Ta2CTe2 in R-3m, on the lattice of Ta2CSe2 by HSE03 → average DOS within approximately ±0.2 eV of the Fermi level 0.170 states/eV per atom
HfTi3O8 in Pm by DFT-r2SCAN (remark: without LO-TO splitting) → highest optical phonon frequency at Γ 1005 cm-1